{"formula": "rhombohedral GeSi₄", "sg": "R3m, rhombohedral", "case": "neutral Si vacancy defect (site 3 of 8), 30-atom host supercell", "xc": "GGA-PBEsol", "mean outward shift of the defect site's first shell of neighbours [Å]": -0.335, "largest shift of a host atom [Å]": 0.355}
{"formula": "rhombohedral InGaAl₂O₆", "sg": "R3, rhombohedral", "case": "neutral Ga vacancy defect, 40-atom host supercell", "xc": "GGA-PBE", "mean outward shift of the defect site's first shell of neighbours [Å]": 0.197, "largest shift of a host atom [Å]": 0.455}
{"formula": "TiNbB4", "sg": "P-3m1", "case": "neutral Nb-on-Ti antisite, 54-atom cell", "xc": "r²SCAN", "mean outward shift of the defect site's first shell of neighbours [Å]": 0.024, "largest shift of a host atom [Å]": 0.025}
{"formula": "TaW2N3", "sg": "P-6m2", "case": "neutral N vacancy (next to 6 W), 24-atom cell", "xc": "GGA-PBE", "mean outward shift of the defect site's first shell of neighbours [Å]": -0.030, "largest shift of a host atom [Å]": 0.054}
{"formula": "hexagonal CrTaS₄", "sg": "P6̄m2, hexagonal", "case": "neutral Cr vacancy defect, 24-atom host supercell", "xc": "rev-vdW-DF2", "remark": "doubtful: the cell, or its vacuum, may be too small for this result", "mean outward shift of the defect site's first shell of neighbours [Å]": 0.133, "largest shift of a host atom [Å]": 0.608}
{"formula": "orthorhombic HfTiSi₄", "sg": "Amm2, orthorhombic", "case": "neutral Ti-on-Si antisite defect (site 4 of 4), 30-atom host supercell", "xc": "GGA-PBEsol", "mean outward shift of the defect site's first shell of neighbours [Å]": 0.044, "largest shift of a host atom [Å]": 0.098}
{"formula": "rhombohedral VTaC₂", "sg": "R3̄m, rhombohedral", "case": "neutral Ta vacancy defect, 28-atom host supercell", "xc": "GGA-PBE", "mean outward shift of the defect site's first shell of neighbours [Å]": 0.006, "largest shift of a host atom [Å]": 0.150}
{"formula": "tetragonal Hf₃ZrO₈", "sg": "P4̄2m, tetragonal", "case": "neutral Zr vacancy defect, 48-atom host supercell", "xc": "r²SCAN", "mean outward shift of the defect site's first shell of neighbours [Å]": 0.264, "largest shift of a host atom [Å]": 1.327}